Computed values

V3Ni2 (No. 139), -1% uniaxial strain along [001]; BLYP; mean density of states in a window of roughly ±0.2 eV centred on E_F: 1.038 states/eV per atom; total energy per atom referenced to zero strain: 1.109 meV per atom; σ_uniaxial (tensile > 0): -2.461 GPa